When YAg3P2S8 [C2/c] is calculated with HSE, the volume is 22.7 Å³ per atom.
We ran PBEsol+DMFT at 600 K with a fixed double counting on Ti4MoC5 [P63/mmc] (double counting: fixed, bands: pbesol, kelvin: 600) and found that its relative DMFT spectral weight of the magnetic ions at the poorer gap edge (taken as 0 for no gap or a gap set by a wide band) is 0.00 %.
When strontium nitride chloride (Sr2NCl) [R-3m] is calculated with r²SCAN, the ρ is 4.05 g/cc, the E_hull (compound itself excluded from the hull) is -95 meV/atom and the energy of cohesion is 4.10 eV atom⁻¹.
We ran r²SCAN on the (10-10) surface plane of Li6AgCd2 [R-3m] and found that its surface energy is 0.67 J m-2.